First-principles data

rev-vdW-DF2 predicts that Ni(CO)4 on the Al/Ni-terminated (110) surface of NiAl at an initial CO coverage of 6.4 nm⁻² (lateral cell area: 0.94 nm²) has a longest nickel-carbon bond length in the adsorbate of 1.82 Å and an adsorbate C–O bond length of 1.15 Å.